r²SCAN run on S at the Σ5 (210)[001] symmetric tilt grain boundary in fcc Rh, interstitial, 3.1 solute atoms per nm² (remark: the solute changed the boundary's structure) finished: shortest S–Rh interatomic distance = 2.21 Å, QTAIM (Bader) atomic charge of the S solute = -0.30 e, change in grain boundary normal expansion with respect to the clean boundary = 0.36 Å